Simulation summary

We ran ωB97M-V//r2SCAN+rVV10 on the reaction Ga(C2H5)2* → GaC2H5* + H* + C2H4(g) (β-hydride elimination; the group's β H atom goes to a surface Ga atom that is three or more bonds from its site) at two bonded surface atoms (Ga-H and Sb-Ga(C2H5)2) on otherwise bare GaSb(110) (periodic surface cell, 1.58 nm²) (remark: not checked against measurements) and found that its energy barrier is 1.66 eV, its barrier for the back reaction of the adsorbed products is 0.71 eV and its energetic span of the reaction path, desorption included (largest rise from any state to a later one) is 1.66 eV.

When the reaction O-H* + Ge(NMe2)4 → O-Ge(NMe2)3* + HNMe2 (first ligand exchange) on hydroxylated α-Al2O3(0001), with 15.3 bridging OH per nm² (1.37 nm² cell) is calculated with RPBE//r2SCAN+rVV10 (remark: r2SCAN+rVV10 missed its lab check on barriers), the Ea (largest rise from a local minimum to a saddle point) is 2.71 eV, the energy of the transition state with respect to the infinitely separated reactants is 3.28 eV, the reverse activation energy (largest rise from a minimum to a saddle point) is 2.14 eV and the overall barrier for reaction and desorption, taken as the largest uphill energy difference from any earlier to any later state is 3.28 eV.

When the reaction NH3 → NH2* + H* (dissociative adsorption) on clean Cu(111) (periodic surface cell, 0.88 nm²) is calculated with r2SCAN+rVV10 (remark: this method missed its lab check on barriers), the activation barrier from the adsorbed state is 1.59 eV, the TS energy vs. separated reactants is 0.78 eV and the reverse activation energy is 1.04 eV.

We ran r2SCAN+rVV10 on the reaction (O)2Ta(NMe2)3* + H2O → (O)2Ta(NMe2)2(OH)* + HNMe2 (co-reactant's ligand exchange; following O-H* + Ta(NMe2)5 → O-Ta(NMe2)4* + HNMe2 and then O-H* + O-Ta(NMe2)4* → (O)2Ta(NMe2)3* + HNMe2; the grafted Ta is bonded to two O of the surface) on amorphous SiO2 with 4.1 OH per nm² (1.45 nm² cell) (remark: this method missed its lab check on barriers; a higher saddle may lie on the way; one patch of a glass that a learned potential made) and found that its Ea (from the adsorbed state) is 0.52 eV, its energy of the transition state with respect to the infinitely separated reactants is -0.32 eV, its transition-state energy relative to the adsorbed products is 1.13 eV and its overall barrier for reaction and desorption, taken as the largest uphill energy difference from any earlier to any later state is 1.09 eV.